Simulation summary

Task: estimate the r2SCAN+rVV10 result for Ag2 O2 Pb1 (C2/c).
Answer: B0 55 GPa

Task: estimate the r2SCAN meta-GGA result for Hf2 Sc1 Sn1 (Cmcm).
Answer: B0 88 GPa

Task: estimate the r2SCAN meta-GGA result for Ga3 Ir1 Tb1 (Pm-3m).
Answer: B0 129 GPa

Task: estimate the r2SCAN+rVV10 result for Cu1 F6 Sr2 (Cmce).
Answer: B0 76 GPa